{"formula": "Br₃CdRb", "sg": "Pnma", "xc": "r2SCAN+rVV10", "shear modulus [GPa]": 11, "tensile modulus [GPa]": 28}
{"formula": "Nb3Rh", "sg": "Pm-3n", "xc": "r2SCAN", "shear modulus [GPa]": 95, "tensile modulus [GPa]": 248}
{"formula": "Zr3Ta2C5", "sg": "R-3m", "xc": "r2SCAN+rVV10", "shear modulus [GPa]": 206, "tensile modulus [GPa]": 496}
{"formula": "As₄Ba₄Se₁₁", "sg": "Pnnm", "xc": "r2SCAN+rVV10", "shear modulus [GPa]": 11, "tensile modulus [GPa]": 30}
{"formula": "Nb₃Se₂Ta", "sg": "C2/m", "xc": "r2SCAN+rVV10", "shear modulus [GPa]": 65, "tensile modulus [GPa]": 168}
{"formula": "Ag₈Se", "sg": "I4/mmm", "xc": "r2SCAN+rVV10", "shear modulus [GPa]": 26, "tensile modulus [GPa]": 73}
{"formula": "Bi₄Ge₅IrO₁₈", "sg": "Pm", "xc": "r2SCAN", "shear modulus [GPa]": 34, "tensile modulus [GPa]": 83}
{"formula": "Mn₂P₂Ra", "sg": "I4/mmm", "xc": "r2SCAN", "shear modulus [GPa]": 37, "tensile modulus [GPa]": 91}
{"formula": "COs₂Zr₄", "sg": "Fd3̄m", "xc": "r2SCAN", "shear modulus [GPa]": 85, "tensile modulus [GPa]": 222}
{"formula": "CaZrV2O8", "sg": "I-4", "xc": "r2SCAN", "shear modulus [GPa]": 62, "tensile modulus [GPa]": 165}
{"formula": "AlNZr₂", "sg": "P6₃/mmc", "xc": "r2SCAN+rVV10", "shear modulus [GPa]": 106, "tensile modulus [GPa]": 259}
{"formula": "Cu5Au7", "sg": "P4/mmm", "xc": "r2SCAN", "shear modulus [GPa]": 27, "tensile modulus [GPa]": 76}
{"formula": "layered LiCrO2", "sg": "R-3m", "xc": "r2SCAN+rVV10", "shear modulus [GPa]": 90, "tensile modulus [GPa]": 223}
{"formula": "CdZnGe2P4", "sg": "I-4", "xc": "r2SCAN+rVV10", "shear modulus [GPa]": 46, "tensile modulus [GPa]": 116}
{"formula": "Cu₃O₅Sr₂", "sg": "Cmmm", "xc": "r2SCAN", "shear modulus [GPa]": 58, "tensile modulus [GPa]": 149}
{"formula": "GeSn", "sg": "F4̄3m", "xc": "r2SCAN", "shear modulus [GPa]": 36, "tensile modulus [GPa]": 88}